Computed values

formula & system & functional & remark & result \\
\hline
film of R-3m PdCoO$_{2}$ (01-12) on P6$_{3}$mc CdBr$_{2}$ (0001) [4H polytype] & - & r2SCAN+rVV10 & - & shortest interatomic distance across the interface 2.91 Å; dipole-induced potential shift at the interface 0.35 eV \\
Si (111)/YPd$_{3}$ interface & - & r2SCAN with HSE06 band edges & this method failed its lab check & n-type SBH 0.55 eV; p-type SBH 0.57 eV \\
Os on InAlP2(001) & - & r²SCAN & - & areal energy density of the interface 1.56 J m-2 \\
film of C2/m Nb$_{2}$Se (001) on Pm-3m RuAl (110) & - & r2SCAN+rVV10 & - & work of separation W$_{sep}$ 2.19 J m-2; shortest interatomic distance across the interface 2.52 Å; work function of Nb$_{2}$Se minus that of RuAl -1.13 eV \\
Pcca BiGaO3(001) on I-43d Bi4Ge3O12(100) & - & r2SCAN+rVV10 with HSE06 band edges & - & band offset VBM(BiGaO$_{3}$) − VBM(Bi$_{4}$Ge$_{3}$O$_{12}$) 0.44 eV \\
InP (001)/TiB interface & - & r²SCAN & - & areal energy density of the interface 0.67 J m-2 \\
I-43d Cu15Si4(110) on Pm-3m Ba3SnO(110) & - & r2SCAN+rVV10 & - & work of separation W$_{sep}$ 1.70 J m-2; shortest interatomic distance across the interface 2.56 Å; work function of Cu$_{15}$Si$_{4}$ minus that of Ba$_{3}$SnO 2.73 eV \\
Pnma CoB(001) on P-3m1 Ba5Nb4O15(0001) & - & r2SCAN+rVV10 with HSE06 band edges & this method failed a lab check: a barrier's change between two metals on one substrate & n-type SBH 0.22 eV; p-type SBH 3.88 eV \\
Fm-3m Pd (100)/R-3m Th$_{3}$N$_{4}$ (0001) Schottky contact & - & r2SCAN+rVV10 with HSE06 band edges & this method failed a lab check: a barrier's change between two metals on one substrate & n-type SBH 1.55 eV; p-type SBH 0.68 eV \\
largely disordered Mg$_{3}$W gate on a-Al$_{2}$O$_{3}$, interfacial oxygen 2 nm⁻² & - & r²SCAN & a learned potential made the glass & vacuum work function of the separated metal slab 3.595 eV; work per unit area to separate the interface without relaxation 2.783 J m-2 \\
single-layer WS$_{2}$ in contact with Sc (0001) & - & r2SCAN+rVV10 & - & energy per unit area to separate the interface into unrelaxed slabs 1.988 J m-2; monolayer–substrate separation 2.166 Å; contact work function 3.704 eV; vacuum level shift on adding the 2D layer 0.789 eV \\
PtTe2 on HfSSe & - & r2SCAN+rVV10 & unreliable, as it has next to no gap & E$_{b}$ 14.45 meV/Å²; interlayer distance d 3.584 Å; interface dipole (ID) -0.263 eV \\
S substituting for Si at the NiSi(101)/Si(111) interface & 0.97×10¹⁴ cm⁻² & r²SCAN & an idealized interface; this method failed its lab check & solute segregation energy ΔE$_{seg}$ referenced to a bulk-like site in Si -3.15 eV; interfacial segregation energy relative to bulk NiSi -2.63 eV; Schottky barrier height change for electrons relative to the clean interface -0.08 eV \\
AlP (001)/Nb$_{5}$Si$_{3}$ interface & - & r2SCAN with HSE06 band edges & this method failed its lab check & n-type SBH 0.68 eV; p-type SBH 1.58 eV \\
Ir (001)/GaN (11−20) & - & r2SCAN+rVV10 & - & equilibrium interfacial distance d$_{0}$ 1.67 Å \\
Ia-3 Sc$_{2}$O$_{3}$ (100)/Pmc2$_{1}$ AlGaN$_{2}$ (010) [wurtzite (10-10)] & - & r2SCAN+rVV10 with HSE06 band edges & - & band offset VBM(Sc$_{2}$O$_{3}$) − VBM(AlGaN$_{2}$) -1.16 eV; band offset CBM(Sc$_{2}$O$_{3}$) − CBM(AlGaN$_{2}$) 0.13 eV \\
a-Ti$_{0.6}$Al$_{0.4}$O$_{1.8}$ in contact with SiGe & - & dielectric-dependent PBE0 & a learned potential made the glass; this method failed its lab check & calculated band-gap energy of the gate insulator 5.346 eV \\
film of Pm-3m Cu$_{3}$Au (110) on P-4m2 HgCdTe$_{2}$ (112) [zincblende (110)] & - & r2SCAN+rVV10 & this method failed a lab check: work of separation & work of separation W$_{sep}$ 1.42 J m-2 \\
film of I4/mmm WSi$_{2}$ (101) on P-6m2 LiPd (10-11) & - & r2SCAN+rVV10 & - & work of separation W$_{sep}$ 2.86 J m-2; shortest interatomic distance across the interface 2.34 Å; work function of WSi$_{2}$ minus that of LiPd 1.49 eV \\
Imm2 Cu2SnTe3(010) on Fd-3m Ca2Ta2O7(110) & - & r2SCAN+rVV10 & - & shortest interatomic distance across the interface 1.98 Å; dipole-induced potential shift at the interface 0.19 eV \\
Co$_{3}$Fe gate on a-Al$_{2}$O$_{3}$ & - & r2SCAN with HSE06 band edges & a learned potential made the glass; doubtful & p-type SBH 3.936 eV \\
AlP (110)/CoSi$_{2}$ interface & - & r2SCAN with HSE06 band edges & this method failed a lab check: a barrier's change between two contacts on one III–V crystal; this method failed a lab check: a barrier's change between two nitrides or other such compounds on Si or Ge & n-type SBH 0.83 eV; p-type SBH 1.42 eV \\
film of I4/mmm Pt$_{2}$Si (100) on Fm-3m Mg$_{2}$Si (111) & - & r2SCAN+rVV10 & - & shortest interatomic distance across the interface 2.44 Å; dipole-induced potential shift at the interface 2.30 eV \\
H-terminated diamond (110)/NbNi$_{3}$ interface & - & r²SCAN & - & areal energy density of the interface 1.66 J m-2 \\